Computed values

* orthorhombic Al3P2As (space group Imm2, no. 44), biaxial ε∥ = -1.6%, (001) plane: r2SCAN meta-GGA calculated electronic band gap 1.65 eV
* monoclinic ordered Mg0.5Cd0.25Zn0.25Se (space group Cm, no. 8): HISS calculated electronic band gap 3.02 eV
* orthorhombic W2RhNi (space group Pmm2, no. 25): GGA-PBEsol calculated electronic band gap 0.00 eV
* Al4TiGeO10 (space group Amm2): PBEsol+DMFT calculated electronic band gap 4.60 eV